First-principles data

amorphous Ge48Sb9Si5Se38
functional: r²SCAN with HSE06's shift
remark: a learned potential made the glass
refractive index at 1550 nm: 4.048